TlInTe in Cmc21 by DFT-r2SCAN (remark: doubtful: it includes the strain energy of another functional's geometry) -> energy of mixing ΔE_mix (reference states: In2Te and Tl2Te, both in space group P63/mmc) 2.004 meV per atom